- H-covered Si(001)-2×1, reaction Si(SiH3)4(g) + H* → Si(SiH3)3* + SiH4(g) (exchange with a surface group; the two bonds swap partners) at a surface Ge atom next to Ge, 2.36 nm² cell: r²SCAN+rVV10 zero-point vibrational contribution to the energy of reaction, from isolated reactants to isolated products -0.03 eV
- monolayer InS (GaSe type) on monolayer ZrSe₂, antiparallel-stacked, AbC BaaB, stacking notation starts at the bottom, capitals mark anions, common in-plane lattice imposed on the layers: rev-vdW-DF2 (remark: not checked against measurements; sensitive to the choice of valence shells) energy relative to AbC AccA stacking 13.27 meV per unit cell, interlayer spacing d (between the facing atomic planes) 3.049 Å
- N vacancy plus H close to the interface between Si₃N₄ and a polar face of GaN, 1.5 Å deep in a-Si₃N₄ on Ga-face GaN (0001), interface 1: HISS (remark: one site in one model; shallow levels aren't counted; the passivant doesn't stay bonded at the defect; the defect moves or rebonds away from this site) thermodynamically stable charge state for EF at the GaN valence band maximum 2 e, q (EF at GaN CBM) 0.00 e
- Ta lattice diffusion in face-centred cubic Ir: DFT (r2SCAN) (remark: this method missed its lab check) overall diffusion activation energy (migration plus any defect formation) 4.38 eV